First-principles data

We ran r2SCAN on Pr₂ZnGeO₆ (R3̄) and found that its m_n* parallel to the (001) plane is 0.60 m₀ and its electron effective mass along c is 0.41 m₀. We ran r²SCAN+U on K2TlUCl6 (C2/m) and found that its electron effective mass along a direction 4° from [001] is 1.1 m₀, its effective mass of electrons along the crystallographic b axis is 1.1 m₀ and its m_e* (4° from a*) is 6.2 m₀. When ErBi2O4I (P4/mmm) is calculated with r2SCAN, the m_n* parallel to the (001) plane is 0.19 m₀ and the electron effective mass along c is 0.46 m₀. We ran r2SCAN on Ca2LuRuO6 (C2/m) and found that its m_e* (⊥ bc) is 0.68 m₀, its effective mass of electrons along the crystallographic b axis is 1.2 m₀ and its electron effective mass along c is 1.2 m₀. When Mn3Fe2Nb(PO4)6 (P1) is calculated with r²SCAN+U, the electron mass 18° off the [110] direction is 0.89 m₀ and the electron mass 19° off the [11̄0] direction is 0.95 m₀. We ran r²SCAN+rVV10 on the thallium samarium telluride TlSmTe₂ (R3̄m) and found that its m_n* parallel to the (001) plane is 0.40 m₀ and its electron effective mass along c is 4.3 m₀. We ran r2SCAN on Na₂TeF₆ (P3̄1m) and found that its m_n* parallel to the (001) plane is 1.3 m₀ and its electron effective mass along c is 1.4 m₀. When the silver iridium chloride AgIrCl₆ (C2) is calculated with r²SCAN+rVV10, the effective mass of electrons along the crystallographic b axis is 4.0 m₀ and the a-axis electron effective mass is 4.9 m₀. When RbTlGeSeS₂ (C2/m) is calculated with r²SCAN+rVV10, the effective mass of electrons along the crystallographic b axis is 0.78 m₀, the electron mass 5° off the [101̄] direction is 1.1 m₀ and the electron mass 16° off the [101] direction is 2.8 m₀. When CaAl₂Si₂O₈ (P1̄) is calculated with r2SCAN, the electron mass 14° off the [101̄] direction is 0.47 m₀, the conduction-band effective mass at 14° to the b direction is 0.49 m₀ and the electron mass 17° off the [101] direction is 0.51 m₀. We ran r2SCAN on the praseodymium niobium oxide PrNb₃O₉ (P2₁/c) and found that its effective mass of electrons along the crystallographic b axis is 1.1 m₀, its electron effective mass along a direction 20° from [001] is 1.5 m₀ and its m_e* (20° from a*) is 3.4 m₀. We ran r²SCAN+rVV10 on CuC₅NH₃I₄ (P1̄) and found that its electron effective mass along a direction 16° from [001] is 0.54 m₀, its m_e* (17° from a*) is 6.8 m₀ and its effective electron mass along b* is 43 m₀.